Calculated properties

With hybrid DFT (HSE06), we obtain for Br substituting for Ag in AgC4N3 (space group Ima2) (1 in 4) (remark: doubtful: it includes the strain energy of another functional's geometry) a substitution energy of 1.6 eV. With DFT (r2SCAN), we obtain for Cr substituting for Si (9-fold site) in Nb5Si3 (space group Fmmm) (1 in 12) a substitution energy of 3.7 eV. Calculations on a Cs atom occupying a Ba lattice site in cubic BaZrO<sub>3</sub> (space group No. 221) (1/8 substitution) with PET-MAD-S 1.6+D3(BJ) (machine-learned potential) yield a substitution energy of 3.9 eV. With r2SCAN+rVV10, we obtain for Al substituting for Ga in InGaSSe (space group C2/m) (1 in 6) a substitution energy of -0.6 eV. With DFT (LDA), we obtain for a Zn atom occupying a Si lattice site in orthorhombic RuPdGeSi (space group No. 31) (1/8 substitution) (remark: doubtful: it includes the strain energy of another functional's geometry) a substitution energy of 1.5 eV. Calculations on a Zr atom occupying a vanadium lattice site in trigonal CV<sub>2</sub> (space group No. 164) (1/18 substitution) with hybrid DFT (HSE06) (remark: doubtful: it includes the strain energy of another functional's geometry) yield a substitution energy of 1.2 eV. With hybrid DFT (HSE06), we obtain for a W atom occupying a Si lattice site (4-fold site) in hexagonal platinum silicide (Pt<sub>2</sub>Si<sub>3</sub>) (space group No. 194) (1/18 substitution) (remark: doubtful: it includes the strain energy of another functional's geometry) a substitution energy of 2.9 eV. With DFT (r2SCAN), we obtain for Cu substituting for Mn in MnFeSi2 (space group Fm-3m) (1 in 8) a substitution energy of 0.5 eV. With PET-OMat-S+D3(BJ) (machine-learned potential), we obtain for Ga substituting for Si (site 1 of 2) in orthorhombic SiAs2 (space group Pbam) (1 in 16) a substitution energy of 0.0 eV. Calculations on a Te atom occupying a Zr lattice site in monoclinic zirconium selenide (ZrSe<sub>3</sub>) (space group No. 11) (1/8 substitution) with hybrid DFT (HSE06) (remark: doubtful: it includes the strain energy of another functional's geometry) yield a substitution energy of 5.8 eV. With hybrid DFT (HSE06), we obtain for Br substituting for S in V5S4 (space group I4/m) (1 in 12) (remark: doubtful: it includes the strain energy of another functional's geometry) a substitution energy of 2.5 eV. With DFT (PBEsol), we obtain for Ga substituting for Sn in SnGe4 (space group I41/a) (1 in 6) a substitution energy of 0.0 eV. Calculations on a Zn atom occupying an Al lattice site (site 4 of 4) in monoclinic intermetallic Mo<sub>3</sub>Al<sub>8</sub> (space group No. 12) (1/24 substitution) with r2SCAN+SOC (remark: doubtful: it includes the strain energy of another functional's geometry) yield a substitution energy of 0.7 eV. Calculations on a Ni atom occupying an Ir lattice site (next to 3 Al and 6 Th) in trigonal intermetallic ThIrAl (space group No. 157) (1/9 substitution) with DFT (LDA) (remark: doubtful: it includes the strain energy of another functional's geometry) yield a substitution energy of 1.1 eV. Calculations on a P atom occupying a N lattice site in trigonal lanthanum vanadium nitride (LaVN<sub>2</sub>) (space group No. 144) (1/18 substitution) with mBEEF (remark: doubtful: it includes the strain energy of another functional's geometry) yield a substitution energy of 1.7 eV. Calculations on Zr substituting for Hf in MgHfPd2 (space group Fm-3m) (1 in 8) with r2SCAN+rVV10 yield a substitution energy of 0.0 eV. With PET-MAD-S 1.6 (machine-learned potential), we obtain for a Hf atom occupying a vanadium lattice site (13-fold site) in orthorhombic vanadium phosphide (V<sub>2</sub>P) (space group No. 62) (1/16 substitution) a substitution energy of -0.7 eV. With r2SCAN+D3(BJ), we obtain for Mg substituting for Na (site 1 of 2) in NaSe2 (space group I-42d) (1 in 16) (remark: doubtful) a substitution energy of 0.3 eV. Calculations on a P atom occupying an As lattice site in hexagonal SrRh<sub>6</sub>GeAs<sub>3</sub> (space group No. 187) (1/9 substitution) with PET-MAD-S 1.6 (machine-learned potential) yield a substitution energy of -0.4 eV. Calculations on Al substituting for In in TiAuIn2 (space group P4/mmm) (1 in 16) with DFT (r2SCAN) yield a substitution energy of -0.3 eV. Calculations on a Pb atom occupying an Al lattice site in rhombohedral intermetallic Sr<sub>2</sub>PdZnAl<sub>6</sub> (space group No. 148) (1/24 substitution) with DFT (PBEsol) yield a substitution energy of 0.8 eV. With r2SCAN+rVV10, we obtain for a Co atom occupying a Ni lattice site in tetragonal Rb<sub>2</sub>NiBr<sub>4</sub>Cl<sub>2</sub> (space group No. 139) (1/4 substitution) a substitution energy of 0.0 eV. Calculations on an Au atom occupying a Ta lattice site in AlB2-type TaB<sub>2</sub> (1/24 substitution) with r2SCAN+SOC (remark: doubtful: it includes the strain energy of another functional's geometry) yield a substitution energy of 5.2 eV. With hybrid DFT (HSE06), we obtain for a Mg atom occupying a Ca lattice site in rhombohedral calcium platinum fluoride (CaPtF<sub>6</sub>) (space group No. 148) (1/4 substitution) a substitution energy of 1.8 eV.